First-principles data

According to LDA, SrGe2BrCl5 (Cm) (remark: doubtful) has a hole mass (harmonic mean over directions) of 1.668 m_e.